Simulation summary

r2SCAN on r2SCAN+rVV10 geometries predicts that the reaction Si-H + HBr → Si-Br + H2 of one molecule with one Si-H bond in a-Si:H with 10 at.% H (H12Si108 model) (for a typical Si–H bond of 1.5 Å, d(Si–H) = 1.50 Å and d(Si–Si) = 2.33, 2.35, 2.48 Å at the attacked Si, departing H coordinated to 1 Si) (remark: not checked against measurements; a learned potential made the glass; some cells of the glass have a lower form) has a relative energy ΔE of the reactant complex (free gas + empty glass = 0) of 1.44 eV.